DFT results

According to r2SCAN, a (100) slab of ordered In0.75Ga0.25As0.5Sb0.5 in C2/m (13.4 Å film) has an E_vac − EF of 4.04 eV.